Calculations on a neutral O atom on C's site in H-covered 4H-SiC(11-20) (1.07 nm² cell) with RPBE//r²SCAN+rVV10 (remark: r2SCAN+rVV10 missed its lab check; includes a rearrangement of the surface; the dopant has lost some of that site's bonds) yield a segregation energy from the fifth atomic layer to the fourth atomic layer (negative if favourable) of 0.05 eV.